Simulation summary

| Compound | Symmetry | System | Method | Remark | Result |
|---|---|---|---|---|---|
| polar o-phase (Pca21) Hf0.5Zr0.5O2 (111) layer between two grounded N-terminated VN (111) contacts | - | 6 cation planes thick, ordered alloy, rock-salt VN strained to fit the film, abrupt single-domain model, polarization counted from cubic fluorite, at the interface that the polarization points toward | r2SCAN+rVV10 | not checked against measurements; the electrode is strained by up to 6.9%; an electrode reconstructed | areal density of contacts from the film's Zr to the electrode's V 6.6 per nm²; shortest length of contacts from the film's Zr to the electrode's V 2.97 Å; mean length of contacts from the film's Zr to the electrode's V 3.10 Å; areal density of contacts from the film's Hf to the electrode's V 8.8 per nm²; shortest length of contacts from the film's Hf to the electrode's V 3.22 Å; mean length of contacts from the film's Hf to the electrode's V 3.44 Å |
| amorphous 1:2:1 indium-gallium-zinc oxide | - | H on metal at interstitial H (charge -1) | HSE06 on r2SCAN geometries | such values missed their lab check, which had only other elements; a learned potential made the glass; most sites include a lasting rearrangement of the glass; most sites probably have a lower form | size of the quadrupole coupling C_Q of ²H (mean over 15 sites) 0.060 MHz; size of the quadrupole coupling C_Q of ²H (lowest of 15 sites) 0.032 MHz; size of the quadrupole coupling C_Q of ²H (highest of 15 sites) 0.081 MHz; scatter (1σ) of the size of the quadrupole coupling C_Q of ²H (over 15 sites) 0.014 MHz; size of the quadrupole coupling C_Q of ²H (mean over the 6 sites where it's bonded to 1 Ga and 1 Zn) 0.064 MHz; size of the quadrupole coupling C_Q of ²H (mean over the 4 sites where it's bonded to 1 In and 1 Zn) 0.055 MHz |
| low-density a-InGaZnO4 (ρ = 5.24 g/cm³) | - | O atom (bonded to 2 Ga and 1 Zn at 1.81 to 1.99 Å), pristine structure from quench run 4 | LAK on r2SCAN geometries | such values missed their lab check; a learned potential made the glass | quadrupole coupling C_Q of ¹⁷O 4.67 MHz |
| an O vacancy near the interface of orthorhombic Hf0.5Zr0.5O2(100) on amorphous SiO2 | - | 2.1 Å into the amorphous SiO2 from interface 2, at a site bonded to 2 Si | HSE06 | one site in one model | net spin moment (charge state +2) 0.00 μB; shortest distance across the vacancy, Si-Si (charge state +2) 3.93 Å |
| gas-phase fragmentation pathway [SbI]⁺ → [I]⁺ + Sb | - | - | ωB97M-V//ωB97X-D3(BJ) | not checked against measurements | dissociation energy at 0 K 4.31 eV |
| cleavage of hydrogen from surface-bound CH3CH, with CH3C and H both staying adsorbed, on TaSi2(10-12) terminated by silicon | - | - | r2SCAN+rVV10//rev-vdW-DF2 | not checked against measurements | reaction energy (each species adsorbed separately) -0.30 eV |
| aqueous Si-O scission with H3PO4 as the etching species (Si(OSiH3)2(OH)-OH cluster for SiO2) | - | 3 additional explicit water molecules, 1 M etchant, associative mechanism | PBE0-D3(BJ)/SMD//B3LYP-D4 | this method missed its lab check | Gibbs energy barrier at 25 °C (largest rise from the reactants or any minimum reached first) 61.6 kJ/mol; log10 of the Eyring rate per bond in s⁻¹ (25 °C, 1 mol/L of etchant) 2.0 |
| splitting of Nb(CH2)(CH3)* into Nb(CH3)* and CH2* on the NbSi2(10-12) surface with silicon as the outermost layer | - | - | r2SCAN+rVV10//rev-vdW-DF2 | this method puts whole depositions too far uphill | reaction energy (each species adsorbed separately) -0.05 eV |
| unsupported 5-cation-layer HfO2 (201) slab cleaved from the antipolar Pbca phase | - | clean slab, indexed to a 10.0 × 5.2 × 5.0 Å bulk cell | r2SCAN+rVV10 | not checked against measurements; it may have no barrier to the lower form; only metastable | surface energy (mean of both faces) 1.99 J/m2; energy relative to the bulk monoclinic (P21/c) phase 942.5 meV per cation; energy above the lowest structure found for this film 14 meV per cation; magnitude of the difference between its faces' vacuum levels 0.33 eV |
| Si(001)-(2×1):H | - | reaction GaCl3(g) + H* → GaCl2* + HCl(g) (exchange with a surface group; the two bonds swap partners) at a surface Si atom, A = 2.36 nm² per surface cell | r2SCAN+rVV10 | not checked against measurements | adsorption energy before reaction (negative if bound) -0.66 eV; reaction energy (from the separated reactants to the separated products) 0.21 eV; reaction energy (from the separated reactants to the adsorbed products, before desorption) -0.19 eV; desorption energy of the gaseous product 0.39 eV |
| the reaction CH3CH2CH* → CH3CH2C* + H* on N-terminated ε-TaN(10-11) | - | - | RPBE//rev-vdW-DF2 | - | activation barrier from the adsorbed reactant 0.51 eV |
| rock-salt titanium nitride | Fm-3m | In–vacancy pair moving on the Ti sublattice, path: the lowest for long-range travel | PBEsol | a rival form or path lies close; not checked against measurements | migration barrier at a hydrostatic volume change of -1.5% 4.143 eV; migration barrier at a hydrostatic volume change of +1.5% 3.778 eV; migration barrier at -2% biaxial strain in the (001) plane in the most favourable orientation 4.155 eV; migration barrier at +2% biaxial strain in the (001) plane in the most favourable orientation 3.394 eV; migration barrier at -1% strain under uniaxial stress along [100] in the most favourable orientation 3.948 eV; migration barrier at +1% strain under uniaxial stress along [100] in the most favourable orientation 3.836 eV |
| hydrogen interstitial defect in a-Ga-Zn-O, Ga/Zn = 5/1 | - | defect charge -1, hydroxyl bridging Ga and Zn via its O, with bonds of 1.99 and 2.09 Å respectively, H to next O 1.92 Å | r²SCAN | a learned potential made the glass; this method's wavenumbers just missed their lab check | harmonic O-H stretch wavenumber 3549 cm-1; O-H bond length 0.974 Å; Bader charge of H 0.59 e |
| (10-14) MgCl2 surface | - | top Mg atom (originally bonded to 5 Cl) carrying 1 CH3CN, surface area of 1.56 nm² per cell | r2SCAN+rVV10 | - | Bader charge of the Mg atom 1.75 e; total Bader charge of the ligands 0.01 e; outward displacement of the Mg atom 0.38 Å; length of the Mg atom's shortest bond to the surface 2.41 Å; number of the Mg atom's remaining bonds to the surface 5 |
| SiH4 adsorbed on Si-terminated C54-TiSi2(111) precovered with 10.3 Cl per nm² | - | 1.36 nm² cell | optB88-vdW//rev-vdW-DF2 | the same calculation in rev-vdW-DF2 missed its lab check on clean surfaces; the surface itself rearranges; the layer rearranges into a lower form than its reference; the layer has a lower arrangement that the search missed; may include a further rebuilding of the surface | adsorption energy (negative if bound) -0.27 eV |
| amorphous gallium zinc oxide with an atomic Ga:Zn ratio of 1:5 | - | Zn atom (neighbours O at 1.96, 1.97, 1.99 and 2.07 Å; H at 1.73 Å; nearest metal Zn at 2.93 Å; 1.73 Å from the defect) at interstitial H (charge 0; as H on metal; nearest metals Zn at 1.7 Å, Zn at 1.8 Å, Zn at 2.4 Å, Zn at 2.7 Å and Zn at 3.4 Å) | r²SCAN | a learned potential made the glass; the structure isn't a minimum in HSE06; this form is never the stable one in HSE06 | net s spin on the atom (in its PAW sphere) -0.013 electrons; net p spin on the atom (in its PAW sphere) -0.002 electrons; net d spin on the atom (in its PAW sphere) 0.094 electrons |